Q: What does HSE06 give for vanadium incorporated on the In sublattice in bixbyite In₂O₃ (No. 206) (charge +1, spin 1/2, on the In site with 6 O at a mean 2.19 Å, about C2 symmetry, nucleus: In with 6 O at 2.13 to 2.26 Å, 3.35 Å from the atom with the most spin, mean of 2 alike) (remark: the sign means little, as η is near 1)?
A: The e²Qq/h of ¹¹⁵In is 94.9 MHz and the ηQ is 0.94.